Simulation summary

- FeVSi$_{2}$ (P2$_{1}$), (001) slab, 9.1 Å film: GGA-PBEsol (remark: doubtful) calculated band-gap energy 0.00 eV
- L11 NiCu: RPBE (remark: doubtful) net magnetization 0.10 μB/atom